DFT results

Q: What does LC-ωPBE-D3(BJ)/SMD//B3LYP-D4 give for the aqueous cleavage of the Si-Si bond of Si(OSiH3)3-SiH3 (a cluster model of silicon under its native oxide) by water (associative mechanism, in pure water, 3 extra water molecules treated explicitly) (remark: this method missed its lab check; in ωB97M-V/SMD it lies below a neighboring minimum, so is no barrier from that side)?
A: The Gibbs energy ΔG of the 2-fold H-transfer transition state TS4 referenced to the separate reactants at 25 °C is 88.7 kJ mol⁻¹.

Task: estimate the ωB97M-V/C-PCM//B3LYP-D4 result for the HF-facilitated splitting of the Si–N linkage of Si(NH2)3-NHSiH3 (a molecular model of silicon nitride) by water in aqueous media (3 added explicit waters, c(etchant) = 1 mol/L, along the associative path) (remark: this method missed its lab check).
Answer: ΔG(TS4) vs. separated reactants (Si–N cleavage, 25 °C) -1.3 kJ mol⁻¹ and relative free energy of the product complex (PC) at 25 °C, with the sum of the isolated reactants set to zero -71.5 kJ mol⁻¹

Task: estimate the ωB97M-V/C-PCM//B3LYP-D4 result for the aqueous-phase reaction of the OH⁻ anion with the cyclic silicon nitride cluster Si(NH2)2NH(SiH2NH)2 that breaks the Si–N bond of Si(NH2)2-NH (3 added explicit waters, c(etchant) = 1 mol/L, along the associative path) (remark: this method missed its lab check).
Answer: Gibbs energy of the fourth transition state relative to the separated reactants (Si-N breaks and 2 H transfers, 25 °C) 90.4 kJ/mol and relative free energy of the product complex (PC) at 25 °C, with the sum of the isolated reactants set to zero -29.8 kJ mol⁻¹

Q: What does LC-ωPBE-D3(BJ)/SMD//B3LYP-D4 give for the aqueous cleavage of the Si-N bond of SiF3-NHSiH3 (a cluster model of silicon nitride) by water (helped by H2SO4) (3 further explicit waters, etchant at 1 mol/L, its parts already together, associative path) (remark: this method missed its lab check; in ωB97M-V/SMD it lies below a neighboring minimum, so is no barrier from that side)?
A: The Gibbs energy ΔG of the 2-fold H-transfer transition state TS4 referenced to the separate reactants at 25 °C is -22.1 kJ mol⁻¹.